compound; space group; system; method; remark; result
alpha-quartz SiO2; P3221; C on Si's site next to a vacancy of Si, charge -4, C1 symmetry; PBEsol at r²SCAN's lattice; the structure may be metastable in r2SCAN; shortest C–O bond length at the defect 1.209 angstrom
hydroxylated monoclinic HfO₂(1̄11) surface (2.3 terminal OH/nm², 2.3 bridging OH/nm²); -; "C atom (bonded to O and Ru; one of 3 alike) of intact adsorbed tricarbonyl(1,3-cyclohexadiene)ruthenium, surface coverage 0.76 nm⁻²"; r²SCAN+rVV10; -; "C-O bond distance 1.15 angstrom; C-Ru bond distance 1.90 angstrom; height above the topmost non-hydrogen atom of the adsorbate-free surface 1.3 angstrom"
Ru(0001) (clean surface); -; "C atom (in C5O5W; bonded to O and W, and to Ru of the surface) of reacted W(CO)6 (split into C5O5W (on Ru) and CO (on Ru)), surface coverage 0.99 nm⁻²"; r²SCAN+rVV10; other products may be lower; "C-O bond distance 1.21 angstrom; C-W bond distance 2.09 angstrom; length of the C-Ru bond to the substrate 2.06 angstrom; height above the topmost non-hydrogen atom of the adsorbate-free surface 1.9 angstrom"